Computed values

At the r2SCAN level, a neutral strontium vacancy defect (Vac_Sr) (4-fold site) in Ag3Sr5 (Fmmm) (32-atom supercell) shows an average outward movement of the atoms coordinating the defect site of 0.146 angstrom and a maximum host-atom displacement of 0.266 angstrom.

At the r2SCAN level, a neutral iridium vacancy defect (Vac_Ir) (next to 12 Ir) in ZnIr7 (Fm-3m) (32-atom supercell) shows an average outward movement of the atoms coordinating the defect site of -0.007 angstrom and a maximum host-atom displacement of 0.007 angstrom.

At the HSE06 level, a neutral F vacancy in Li4HF3 (Pm-3m) (32-atom cell) shows an average outward movement of the atoms coordinating the defect site of 0.041 angstrom and a maximum host-atom displacement of 0.047 angstrom.

According to r2SCAN, neutral antisite phosphorus on the indium sublattice (P_In) (site 1 of 3) in ordered In0.875Ga0.125P (Fmm2) (32-atom supercell) has an average outward movement of the atoms coordinating the defect site of -0.120 angstrom and a maximum host-atom displacement of 0.190 angstrom.

According to r2SCAN, neutral antisite palladium on the copper sublattice (Pd_Cu) in CuPd5As (P4/mmm) (28-atom supercell) has an average outward movement of the atoms coordinating the defect site of 0.026 angstrom and a maximum host-atom displacement of 0.028 angstrom.

At the r2SCAN level, neutral antisite gallium on the nitrogen sublattice (Ga_N) in GaCuTi4N2 (P-6m2) (32-atom supercell) shows an average outward movement of the atoms coordinating the defect site of 0.221 angstrom and a maximum host-atom displacement of 0.248 angstrom.

At the r2SCAN level, a neutral gold vacancy defect (Vac_Au) in AuNaO2 (Cmcm) (48-atom supercell) shows an average outward movement of the atoms coordinating the defect site of 0.181 angstrom and a maximum host-atom displacement of 0.250 angstrom.

At the r2SCAN level, a neutral palladium vacancy defect (Vac_Pd) (site 5 of 5) in CuPd12Sb3 (P4/mmm) (32-atom supercell) shows an average outward movement of the atoms coordinating the defect site of -0.064 angstrom and a maximum host-atom displacement of 0.235 angstrom.

According to r2SCAN+D3(BJ), neutral antisite titanium on the platinum sublattice (Ti_Pt) in PtTiS4 (P-3m1) (36-atom supercell) has an average outward movement of the atoms coordinating the defect site of 0.060 angstrom and a maximum host-atom displacement of 0.165 angstrom.

According to r2SCAN+D3(BJ), a neutral Te vacancy (site 1 of 4) in HfZr2VTe8 (P2/m) (24-atom cell) has an average outward movement of the atoms coordinating the defect site of 0.294 angstrom and a maximum host-atom displacement of 0.315 angstrom.

At the r2SCAN level, a neutral zinc vacancy defect (Vac_Zn) (site 4 of 4) in Zn4Hg2STe5 (Cm) (36-atom supercell) (remark: doubtful: the result may have an error that comes from the set-up or the analysis) shows an average outward movement of the atoms coordinating the defect site of -0.061 angstrom.

According to r2SCAN+D3(BJ), a neutral selenium vacancy defect (Vac_Se) (site 3 of 5) in ordered NbWS1.5Se2.5 (Pm) (24-atom supercell) has an average outward movement of the atoms coordinating the defect site of -0.154 angstrom and a maximum host-atom displacement of 0.207 angstrom.

At the r2SCAN level, a neutral Rh vacancy in Zr4RhGa (I422) (24-atom cell) shows an average outward movement of the atoms coordinating the defect site of 0.006 angstrom and a maximum host-atom displacement of 0.030 angstrom.

According to r2SCAN, neutral antisite zinc on the rhodium sublattice (Zn_Rh) in Zn2NiRh (P4/mmm) (32-atom supercell) has an average outward movement of the atoms coordinating the defect site of 0.025 angstrom and a maximum host-atom displacement of 0.049 angstrom.

According to r2SCAN, a neutral zirconium vacancy defect (Vac_Zr) (14-fold site) in Pd5Zr3 (P4/mmm) (32-atom supercell) has an average outward movement of the atoms coordinating the defect site of -0.004 angstrom and a maximum host-atom displacement of 0.447 angstrom.

According to r2SCAN, a neutral hydrogen vacancy defect (Vac_H) in perovskite CaCsH3 (Pm-3m) (40-atom supercell) has an average outward movement of the atoms coordinating the defect site of 0.033 angstrom and a maximum host-atom displacement of 0.034 angstrom.

At the r2SCAN level, neutral antisite copper on the aluminum sublattice (Cu_Al) in AlCu2Pt (I-4m2) (32-atom supercell) shows an average outward movement of the atoms coordinating the defect site of -0.013 angstrom and a maximum host-atom displacement of 0.044 angstrom.

At the HSE06 level, neutral antisite zirconium on the scandium sublattice (Zr_Sc) (site 1 of 2) in ZrPbSc2O6 (R3) (70-atom supercell) shows an average outward movement of the atoms coordinating the defect site of -0.002 angstrom and a maximum host-atom displacement of 0.206 angstrom.

According to HSE06, a neutral Ca-on-Pb antisite in CaPbHf2O6 (Imm2) (40-atom cell) has an average outward movement of the atoms coordinating the defect site of -0.118 angstrom and a maximum host-atom displacement of 0.170 angstrom.

At the HSE06 level, a neutral S vacancy in CdHgSSe (Pmn21) (32-atom cell) shows an average outward movement of the atoms coordinating the defect site of -0.059 angstrom and a maximum host-atom displacement of 1.368 angstrom.

According to r2SCAN, neutral antisite rhodium on the tungsten sublattice (Rh_W) in Rh5W (P-62m) (36-atom supercell) has an average outward movement of the atoms coordinating the defect site of 0.018 angstrom and a maximum host-atom displacement of 0.030 angstrom.

According to r2SCAN+D3(BJ), a neutral Sn vacancy (next to 6 Se) in ZrSn2SSe5 (Cm) (27-atom cell) (remark: doubtful: the cell, or its vacuum, may be too small for this result) has an average outward movement of the atoms coordinating the defect site of -0.255 angstrom and a maximum host-atom displacement of 0.778 angstrom.

At the r2SCAN level, neutral antisite iron on the cobalt sublattice (Fe_Co) (14-fold site) in AlCoFe (P3m1) (36-atom supercell) shows an average outward movement of the atoms coordinating the defect site of 0.008 angstrom and a maximum host-atom displacement of 0.140 angstrom.

According to r2SCAN+D3(BJ), a neutral tin vacancy defect (Vac_Sn) in Zn2SnMgO4 (Pmm2) (32-atom supercell) has an average outward movement of the atoms coordinating the defect site of 0.425 angstrom and a maximum host-atom displacement of 0.981 angstrom.

According to r2SCAN, a neutral gold vacancy defect (Vac_Au) (site 3 of 3) in ZnAu4Sr2Ge3 (P-4m2) (30-atom supercell) has an average outward movement of the atoms coordinating the defect site of -0.263 angstrom and a maximum host-atom displacement of 0.473 angstrom.

At the r2SCAN level, a neutral Zn-on-Sn antisite (site 2 of 3) in Sr2CaZn3Sn4 (P-4m2) (30-atom cell) shows an average outward movement of the atoms coordinating the defect site of -0.147 angstrom and a maximum host-atom displacement of 0.165 angstrom.

At the r2SCAN+rVV10 level, neutral antisite platinum on the selenium sublattice (Pt_Se) (site 7 of 9) in ordered PtSe1.8Te0.2 (P1) (30-atom supercell) shows an average outward movement of the atoms coordinating the defect site of -0.049 angstrom and a maximum host-atom displacement of 0.156 angstrom.

At the r2SCAN+D3(BJ) level, neutral antisite gallium on the selenium sublattice (Ga_Se) (site 1 of 3) in ordered In0.25Ga0.75Se0.75S0.25 (R3m) (32-atom supercell) shows an average outward movement of the atoms coordinating the defect site of 0.098 angstrom and a maximum host-atom displacement of 0.139 angstrom.

At the PBEsol level, a neutral germanium vacancy defect (Vac_Ge) in Ga2GeBi (I-42d) (32-atom supercell) shows an average outward movement of the atoms coordinating the defect site of -0.612 angstrom and a maximum host-atom displacement of 0.614 angstrom.

At the r2SCAN level, a neutral Ir vacancy (site 1 of 2) in CrIr3 (Pmmn) (32-atom cell) shows an average outward movement of the atoms coordinating the defect site of -0.025 angstrom and a maximum host-atom displacement of 0.054 angstrom.

At the r2SCAN level, neutral antisite gallium on the aluminum sublattice (Ga_Al) in AlGa2Ca (Pnma) (32-atom supercell) shows an average outward movement of the atoms coordinating the defect site of -0.005 angstrom and a maximum host-atom displacement of 0.040 angstrom.

According to r2SCAN, a neutral oxygen vacancy defect (Vac_O) (next to 4 La) in TaLa6O12 (R-3) (38-atom supercell) has an average outward movement of the atoms coordinating the defect site of 0.167 angstrom and a maximum host-atom displacement of 0.257 angstrom.